DFT results

compound & space group & system & expt. & theory & remark & result \\
\hline
amorphous InGaZnO4 & - & Zn atom (bonded to 4 O; to 5 O without the defect; 3.29 Å from the defect) at interstitial H (charge -1; as a hydroxyl; nearest metals Zn at 2.4 Å, Ga at 2.7 Å, In at 2.8 Å, In at 2.9 Å and Zn at 3.3 Å) & - & HSE06 on r2SCAN geometries & such values missed their lab check; a learned potential made the glass; metals trap two of the electrons, and in HSE06 such forms are almost never as stable as charge +1; includes a lasting rearrangement of the glass & zinc-67 quadrupolar coupling C_Q 42.7 MHz \\
diamond cubic silicon & - & Pd on a lattice site (PdSi) & Si (Fd-3m): defect level above the valence band = 0.34 eV (for Pd, acceptor, deep level), defect level below the conduction band = 0.22 eV (single crystal, for Pd, acceptor) & r2SCAN with HSE06 band edges & less sure for a partly filled d or f shell & (1−/0) CTL above the VBM 0.95 eV; (1−/0) CTL below the CBM 0.19 eV \\
second intermediate (Int2) for HF$_{2}$⁻ attack on Hf(OH)$_{3}$-OHf(OH)$_{3}$ (a cluster representing HfO$_{2}$) leading to Hf–O bond rupture in water & - & 3 further explicit waters, etchant at 1 mol/L, a path on which the metal first binds the new group; at this point: with the bond whole and a new group other than water on the metal & - & ωB97M-V/SMD//B3LYP-D4 & - & Wiberg bond index of the Hf–O bond to the leaving group 0.47; q$_{IAO}$(central Hf) 1.77 e; q$_{IAO}$(leaving O) -0.82 e; Wiberg bond index (WBI) for the new Hf-F bond 0.66 \\
CHCHCHC adsorbed on W(110) & - & - & - & rev-vdW-DF2 & - & q$_{Bader}$(ads) -1.86 e; work-function difference between the surface with and without the adsorbate, one adsorbate per 1.14 nm² -0.38 eV; highest harmonic vibrational frequency of the adsorbate 3033 cm-1 \\
gaseous WO2Cl2 & - & 10 Pa in 100 Pa of N2 & - & unimolecular rate theory on ωB97M-V//PBE0-D3(BJ) & this method missed its lab check on main-group rates & log10 of an upper bound on the total one-step unimolecular decomposition rate in s⁻¹ at 100 °C -44.2; log10 of an upper bound on the total one-step unimolecular decomposition rate in s⁻¹ at 200 °C -31.6; log10 of an upper bound on the total one-step unimolecular decomposition rate in s⁻¹ at 300 °C -23.5; log10 of an upper bound on the total one-step unimolecular decomposition rate in s⁻¹ at 400 °C -17.9 \\
splitting of the silicon model compound Si(SiH$_{3}$)$_{2}$(OH)-SiH$_{3}$ at the Si-Si bond by the F⁻ anion in water & - & 4 further explicit waters, etchant at 1 mol/L, an alternative to the lowest path found, associative path & - & ωB97M-V/SMD//B3LYP-D4 & this method missed its lab check & Gibbs free energy barrier at 25 °C (largest rise from the reactants or any preceding minimum) 68.8 kJ/mol \\
gas-phase dissociative ionization e⁻ + Si(NMe2)3(OMe) → Si(NMe2)3⁺ + OCH3 + 2 e⁻ & - & - & - & r2SCAN-D4//ωB97X-D3(BJ) & not checked against measurements & 0 K thermochemical limit for the reaction 9.81 eV \\
gas-phase dissociation Rh(acac)(C2H4)2 → Rh(acac)(C2H4) + C2H4 & - & acac: acetylacetonato & - & r2SCAN-D4//ωB97X-D3(BJ) & not checked against measurements & bond dissociation energy (BDE) at 0 K 1.93 eV \\
O_i near the o-HfO$_{2}$(100)/a-SiO$_{2}$ interface & - & 6.2 Å into the amorphous SiO2 from interface 2, bonded to 2 Si at charge 0, bonded to 2 Si at charge -2 & - & HSE & one site in one model; the defect moves or rebonds away from this site; its depth differs with its charge; this method missed its lab check & effective correlation energy U for defect charge q = -1 -0.66 eV \\
unsupported 8-cation-layer slab model of the rutile (P42/mnm) SnO$_{2}$ (100) surface & - & bare & - & r2SCAN+rVV10 & not checked against measurements & surface energy γ (mean of both faces) 1.68 J/m²; energy relative to bulk rutile (P42/mnm) 399.0 meV per cation; vacuum-level difference ΔE$_{vac}$ between the two sides (absolute value) 0.01 eV \\
decomposition of surface-bound SiIOCH(CH$_{3}$)$_{2}$ to surface-bound CH$_{3}$CH(CH$_{3}$)O and SiI on silicon-terminated C54-TiSi$_{2}$(111) & - & - & - & harmonic transition-state theory on r2SCAN+rVV10//rev-vdW-DF2 & the same calculation in rev-vdW-DF2 missed its lab check on barriers & log10 of the forward rate constant in s⁻¹ at 200 °C 3.7; log10 of the forward rate constant in s⁻¹ at 300 °C 5.1; log10 of the forward rate constant in s⁻¹ at 400 °C 6.1; lg(k$_{rev}$/s⁻¹) at 300 °C, site-normalised, unit coverages 7.1 \\
β-Si3N4(10-10) with 4.5 NH2 and 4.5 NH per nm² & - & etch step (*N)2SiF2 + HF(g) + NH3(g) → (*N)SiF3 + *NH + NH3(g) (HF breaking the Si-N back bond, with NH3 as the proton's relay; once the site has reacted with 1 HF), 1.32 nm² cell & - & rev-vdW-DF2//r2SCAN+rVV10 & not checked against measurements & pre-reaction coadsorption energy of both molecules, negative when bound -1.41 eV; energy of reaction between the separated reactants and the separated products -0.96 eV; energy of the adsorbed products relative to the separated reactants, before desorption -1.33 eV; E$_{des}$ of the gaseous product 0.37 eV \\
interfacial Mg in the Cu(111)/SiO$_{2}$(0001) coincidence interface (crystalline SiO$_{2}$, α-quartz structure, O-terminated) & - & substituting on the most open Cu site, one solute atom per 0.66 nm², matched at 4:1 surface cells, rotated by 0°, SiO2 strained by 2.8% and 2.8% & - & r²SCAN & not checked against measurements; an idealized interface, with no sites tried inside the SiO2; the solute relaxes over 1 Å off that site & E$_{seg}$ vs. substitutional solute in bulk Cu (E$_{seg}$ < 0: segregation favored) -3.10 eV \\
gaseous YH(vinyl)2 & - & name: hydridodivinylyttrium & - & binary-encounter-Bethe (BEB) theory on Hartree-Fock orbitals with an ωB97M-V threshold & not checked against measurements; Hartree-Fock's electronic state may differ from DFT's & peak electron-impact total ionization cross section (TICS) 14.8 Å²; electron energy E$_{max}$ at peak ionization cross section 68 eV \\
adsorbed B$_{2}$H$_{6}$ on alpha-cristobalite SiO$_{2}$(101), 4.9 single SiOH/nm² & - & coverage 0.61 per nm², intact & - & r2SCAN+rVV10 & - & total Bader charge summed over the adsorbate atoms, net of nuclear charge 0.01 e; vacuum level shift upon adsorption -0.12 eV \\
metathesis reaction PtCl2(CO)2(g) + SiH3N(CH3)2(g) → Pt(N(CH3)2)Cl(CO)2(g) + SiH3Cl(g) & - & - & - & ωB97X-D3(BJ) & - & internuclear separation of the reacting Pt–Cl bond in the first reactant 2.28 angstrom; Pt–Cl Mayer bond order in the first reactant (reacting bond) 0.81; q(Pt) (Hirshfeld, reactant 1) 0.33 e; r(Si-N) for the reacting bond of reactant 2 1.72 angstrom; Mayer bond index for the Si-N bond that reacts in the second reactant 1.11; Hirshfeld partial charge on the Si atom of the second reactant 0.34 e \\
alpha-alumina & R$\bar{3}$c & Co in an interstitial position (Co$_\text{i}$), net spin 1 μB at charge 0 and 0 μB at charge -1 & - & DD-r2SCAN & one charge is never the lowest (negative U); a lower electronic state was found; such values missed their lab check & E$_{rel}$ (q = 0, from the q = -1 geometry) 2.10 eV; E$_{rel}$ (q = -1, from the q = 0 geometry) 2.57 eV \\
the reaction Al(C2H5)3F* → Al(C2H5)3* + F* on Al/Ir-terminated IrAl(110) & - & - & - & harmonic transition-state theory on r2SCAN+rVV10//rev-vdW-DF2 & the same calculation in rev-vdW-DF2 missed its lab check on barriers; a bond is so stretched that an adsorbate may be little more than its pieces & log10 of the forward rate constant in s⁻¹ at 200 °C -2.2; log10 of the forward rate constant in s⁻¹ at 300 °C 0.6; log10 of the forward rate constant in s⁻¹ at 400 °C 2.5; lg(k$_{rev}$/s⁻¹) at 300 °C, site-normalised, unit coverages 5.8 \\
single K adatom on a free-standing pristine hexagonal SiO$_{2}$ bilayer & - & - & - & rev-vdW-DF2 on r2SCAN+rVV10 geometries & not checked against measurements & barrier to cross the sheet from its landing position 1.17 eV \\
gas-phase reaction Al(N(CH3)2)2Br → Al(N(CH3)2)(CH3N)Br + CH3 & - & - & - & a collision-limit estimate on ωB97M-V//PBE0-D3(BJ) with Lindemann falloff & not checked against measurements & log₁₀ k$_{ub}$ (s⁻¹), upper bound at T = 300 °C and p(N$_{2}$) = 100 Pa -13.2 \\
the gas-phase dissociative electron attachment e⁻ + BuPO3H2 → CH3CHCH2CH2P(O)(OH)2 + H⁻ & - & parent molecule: butylphosphonic acid & - & CCSD(T)//ωB97X-D3(BJ) & not checked against measurements & 0 K thermochemical limit for the reaction 3.48 eV \\
Si-doped wurtzite GaN with Si on 18.8% of cation sites and charge-compensating vacancies on 6.25% of cation sites & - & stress-free, one quasi-random Ga36Si9N48 cell & - & HSE & the same calculation in r2SCAN+rVV10 missed its lab check & ε$_{xx}$^∞ (x ⊥ c) 4.81; ε$_{∞}$ parallel to c 4.93 \\
monoclinic gallium oxide & - & Sb substituting for Ga (SbGa), charge +2, on the Ga site with 6 O at 1.94 to 2.07 Å & - & r²SCAN & such values missed their lab check & initial-state O 1s core-level binding energy shift relative to the defect-free crystal for an atom 2.0 Å from the defect center (4th highest value among 4 inequivalent site types at that distance) 1.43 eV; initial-state O 1s core-level binding-energy shift relative to the perfect crystal, averaged over 2 atoms 2.0 Å from the defect center (3rd highest value among 4 site types at that distance) 1.49 eV; O 1s BE shift vs. defect-free bulk in the initial-state approximation (single atom 2.0 Å from the defect centre, 2nd highest in value of 4 environments at this distance) 1.61 eV; average O 1s BE shift vs. the defect-free crystal in the initial-state approximation (2 atoms 2.0 Å from the defect centre, highest-valued of 4 groups at this distance) 1.67 eV; O 1s XPS binding energy shift from the pristine host (initial-state approximation, one atom 3.4 Å away from the defect center) 0.75 eV \\
unsupported (010) nanosheet comprising 6 cationic layers of orthorhombic Pca21-ZrO$_{2}$ & - & polar axis c, with 1 × (3 O replaced by 2 N) on each face per 27 Å² cell & - & r2SCAN+rVV10 & not checked against measurements & CN_eff (cation layer 1 from the surface, two-face average) 4.7; CN_eff (cation layer 2 from the surface, two-face average) 6.5; CN_eff (cation layer 3 from the surface, two-face average) 6.8 \\
shorted capacitor of monoclinic (P21/c) HfO2 (001) between Si-ended CoSi2(001) electrodes & - & 8 cation planes thick, clamped to the polar phase's lattice, twofold axis a along the polar phase's long axis, fluorite-type CoSi2 strained to fit the film, abrupt single-domain model, at the narrower of its two interfaces & - & r2SCAN+rVV10 & not checked against measurements; the electrode is strained by up to 5.6% & density of atomic contacts across the interface between film-side O and electrode-side Si 7.6 per nm²; d$_{min}$(O_film–Si_electrode) 1.71 angstrom; ⟨d⟩ of O(film)–Si(electrode) contacts 1.74 angstrom; density of atomic contacts across the interface between film-side Hf and electrode-side Si 26.7 per nm²; d$_{min}$(Hf_film–Si_electrode) 2.90 angstrom; ⟨d⟩ of Hf(film)–Si(electrode) contacts 3.13 angstrom \\
gas-phase oxidative addition CuCp + NH3 → CuH(NH2)Cp & - & - & - & PBE0-D3(BJ)//ωB97X-D3(BJ) & the same calculation in ωB97M-V missed its lab check on activation energies & 298 K activation enthalpy for the triplet channel measured from the separated-reactant asymptote 205.4 kJ/mol \\
tetragonal (P42/nmc) ZrO2 with Ti on 12.5% of the cation sites & - & clamped to the polar phase's (001) plane at +2% biaxial strain, in its own lowest orientation, one quasi-random Zr28Ti4O64 cell & - & r2SCAN+rVV10 & the tetragonal cell is distorted, and is tetragonal only on average & cell volume per cation 34.44 Å3; σ$_{in}$-plane, mean (+ tensile, − compressive) 4.5 GPa \\
Sr-doped polar orthorhombic Hf$_{0.5}$Zr$_{0.5}$O$_{2}$ (Pca2₁) with Sr on 3.12% of cation sites and charge-compensating vacancies on 1.56% of O sites & - & (001) film at -3% biaxial strain, one quasi-random Zr16Hf15SrO63 cell & - & LDA & not checked against measurements & mean static k value at fixed strain 21.6; static dielectric constant normal to the film at fixed strain 24.4; one third of the trace of the optical dielectric tensor 5.30; static dielectric constant along the long a axis at fixed strain 18.5; static dielectric constant along b at fixed strain 21.9; static dielectric constant parallel to the polarization axis c at constant strain 24.4 \\
parallel-aligned BN homobilayer undergoing in-plane interlayer translation from Ab Bc to Ab Ca registry & - & under a vertical pressure of 0.5 GPa, sites lettered from the bottom, anions in capitals & - & optB86b-vdW & the same calculation in r2SCAN+rVV10 missed its lab check; sensitive to the choice of valence shells & shear soliton width (Frenkel-Kontorova model) 6.31 nm \\
the gas-phase reaction ZrEt(OMe)3 → ZrH(OMe)3 + C2H4 & - & - & - & transition-state theory on ωB97M-V//PBE0-D3(BJ) & not checked against measurements & common logarithm of the unimolecular rate coefficient in the high-pressure limit (s⁻¹), 200 °C -2.8; common logarithm of the unimolecular rate coefficient in the high-pressure limit (s⁻¹), 300 °C -0.1; common logarithm of the unimolecular rate coefficient in the high-pressure limit (s⁻¹), 400 °C 1.8 \\
H-Ge(111) surface with each top Ge atom singly terminated & - & etch step (*Ge)SiHF2 + HF(g) → *GeH + SiHF3(g) (HF breaking the last Si-Ge back bond), 1.25 nm² cell & - & HSE06-D3(BJ)//r2SCAN+rVV10 & its k-points omit Γ, so the gap may be too wide & computed electronic gap of the starting thin slab model, counting surface states 1.82 eV; energy of the highest occupied state of the initial slab, referenced to vacuum -5.07 eV; LUMO level of the slab before the etch step (E$_{vac}$ = 0) -3.26 eV; computed thin-slab bandgap (transition state, surface states included) 1.83 eV; computed gap between the highest occupied and lowest unoccupied levels of the thin slab, surface states included, after the step and loss of any gaseous product 1.82 eV; highest occupied eigenvalue of the reacted slab, referenced to the vacuum level, with no gas-phase products present -4.87 eV \\
Ca-doped polar orthorhombic Hf$_{0.5}$Zr$_{0.5}$O$_{2}$ (Pca2₁) with Ca on 3.12% of cation sites and charge-compensating vacancies on 1.56% of O sites & - & (111) film at -3% biaxial strain, one quasi-random Zr16Hf15CaO63 cell, lowest unconstrained path found for polarization reversal in 32 formula units & - & GGA-PBEsol & not checked against measurements & ferroelectric switching barrier 22.3 meV per formula unit \\